Formula, Space group, System, Theory, Remark, Result
CsRb₂BiF₆, "R3, No. 146", "biaxial ε_∥ = -0.5%, (0001) plane", r²SCAN, -, strain energy E_s 0.174 meV/atom; average in-plane stress (tensile positive) -0.229 GPa
Al₄P₂AsSb, "Amm2, No. 38", "biaxial ε_∥ = -0.75%, (001) plane", M06-2X, -, calculated E_g (direct) 3.442 eV
MnRe₃Ga₄Si₄, "I4mm, No. 107", uniaxial strain ε = +3% along [110], HSE06, -, calculated E_g (direct) 0.881 eV
Hf6Mo2WPd3, Cmmm, -, SevenNet-l3i5 (machine-learned potential), -, E_f -0.47 eV/atom
Cs₂KMoBrF₅, "I4mm, No. 107", "biaxial ε_∥ = -3%, (001) plane", r²SCAN, -, largest on-site spin moment 1.957 μ_B; strain energy E_s 5.756 meV/atom; average in-plane stress (tensile positive) -0.953 GPa
open-framework Si (Si24), Cmcm, +0.8% uniaxial strain along [010], BEEF-vdW, -, "strain energy E_s 0.754 meV/atom; uniaxial stress (+ tensile, − compressive) 1.406 GPa"
alpha-BaZrP2O8, C2/m, -, LDA, doubtful: it includes the strain energy of another functional's geometry, E_f -3.13 eV/atom
BaCaIn₂Al₂Te₈, "P422, No. 89", -, rev-vdW-DF2, -, average volume per atom 34.8 Å3/atom
Cd2Hg3SSeTe3, Cm, -, Stillinger-Weber (force field), -, bulk modulus B 48 GPa
MgTa2O6, P42/mnm, +3% biaxial strain in the (001) plane, r²SCAN, without LO-TO splitting, maximum zone-center phonon frequency (no LO-TO splitting) 848 1/cm
L12 PtNi3, Pm-3m, -1% biaxial strain in the (110) plane, WC, -, D(E) averaged from about 0.2 eV below to about 0.2 eV above E_F 1.643 states/eV per atom; mean magnitude of the group velocity on the Fermi surface 2.520 10⁵ m/s; degree of spin polarisation around E_F -59.91 %; largest on-site spin moment 0.688 μ_B
MgY3O, Pm-3m, -, vdW-DF3-opt2, -, softest optical mode frequency at q = 0 (negative if unstable) 125.3 1/cm